Calculated properties

Q: What does PBE0-D3(BJ)//ωB97X-D3(BJ) give for the dipolar dissociation (DD) channel e⁻ + SnHF$_2$ → F⁻ + [SnHF]⁺ + e⁻ (gas phase) (remark: not checked against measurements)?
A: The thermochemical threshold energy at 0 K is 9.53 eV.

Task: estimate the B2GP-PLYP-D3(BJ)//ωB97X-D3(BJ) result for the gas-phase DEA channel TaF$_5$(C$_2$H$_4$) + e⁻ → TaF$_5$⁻ + C$_2$H$_4$ (remark: not checked against measurements).
Answer: thermochemical threshold energy at 0 K -0.63 eV